First-principles data

Task: estimate the DFT-r2SCAN result for an extra Al atom in organosilicate glass (SiCOH) with one methyl group to three Si (charge 0, mean over cells) (remark: the glass is a bond-switching model).
Answer: atoms-in-molecules charge of Al in the pre-migration state 2.21 e, net magnetic moment (spin) before the hop 1 μ_B, nearest-neighbour distance of Al in the initial state of migration 1.70 Å and deformation energy of the glass, initial site of the hop 9.63 eV